DFT results

alpha-Al$_2$O$_3$ [R$\bar{3}$c, rhombohedral], Hf-on-Al substitution paired with a La-on-Al substitution, charge +2, spin 1/2, about C1 symmetry, nucleus: La with 11 O at 2.13 to 3.06 Å, part of the defect, 4.13 Å from the atom with the most spin
functional: r2SCAN on HSE06 geometries
∫(ρ↑ − ρ↓) dV over the atom's Voronoi cell: 0.035 electrons

zircon (ZrSiO$_4$), Al-on-Si substitution paired with an Al-on-Si substitution, charge -1, spin 1/2, about Cs symmetry, nucleus: Al with 4 O at 1.70 to 1.81 Å, part of the defect, 1.81 Å from the atom with the most spin
functional: PBEsol on HSE06 geometries
remark: this charge is never the stable one
∫(ρ↑ − ρ↓) dV over the atom's Voronoi cell: -0.005 electrons